Simulation summary

La5AgSe8 (space group I-4); PET-MAD-S 1.6 (machine-learned potential); volume: 26.8 Å³ per atom
cubic antiperovskite Sr$_{3}$SiO (space group Pm$\bar{3}$m, no. 221); MACE-MPA-0 (machine-learned potential); longitudinal speed of sound in a polycrystal: 4.830 km/s; transverse speed of sound in a polycrystal: 2.995 km/s; elastic Debye temperature: 333.1 K
C12H8AuN5O3 (space group C2); PBEsol (remark: doubtful: it includes the strain energy of another functional's geometry); formation energy: 0.02 eV per atom
KAuTeSe$_{2}$ (space group C2/c, no. 15); OFR2; electron effective mass: 0.38 electron masses
chalcopyrite AgGaS$_{2}$ (space group I$\bar{4}$2d, no. 122), under biaxial strain of +0.8% in the (110) plane; PBEsol; hole mass (harmonic mean over directions): 0.357 m_e; energy relative to the unstrained cell: 0.846 meV/atom; mean in-plane stress, positive in tension: 0.906 GPa
NbRu (space group P4/nmm, no. 129); SCAN; density of states within about 0.2 eV of the Fermi level: 0.895 states/eV per atom
ScIn$_{3}$AlN$_{5}$ (space group Imm2, no. 44); MACE-MPA-0 (machine-learned potential); lowest optical phonon at the zone centre (negative if imaginary): 79.08 cm⁻¹
Fe$_{4}$Pt$_{6}$CoNi (space group P4/mmm, no. 123), 4 GPa; SevenNet-l3i5 (machine-learned potential); volume: 13.4 Å³ per atom